DFT results

Crystal & Space group & Case & Functional & Remark & Result \\
\hline
orthorhombic TiNiSi$_2$ (titanium nickel silicide) & Pmn2$_1$, no. 31 & - & SCAN & - & N(E) within ~0.2 eV of E$_F$ 0.344 states/eV per atom \\
rhombohedral Nb$_3$CrN$_4$ (niobium chromium nitride) & R$\bar{3}$m, no. 166 & fixed Hf$_3$CrN$_4$ cell & SCAN+rVV10 & doubtful & N(E) within ~0.2 eV of E$_F$ 0.437 states/eV per atom; largest local magnetic moment (spin contribution) 2.587 Bohr magnetons \\